Calculated properties

Q: What does DFT (r2SCAN) give for ordered Mo$_{0.5}$W$_{0.5}$Pt$_2$Si$_3$ (Pm) (-1% biaxial strain parallel to (001))?
A: The maximum first-shell bond length around molybdenum is 2.958 Å and the out-of-plane strain normal to (001) is 0.769 %.

Task: estimate the DFT (r2SCAN) result for Mo4WAl (C2/m) (+1% biaxial strain in the (001) plane).
Answer: maximum first-shell bond length around molybdenum 3.238 Å and out-of-plane strain normal to (001) -0.820 %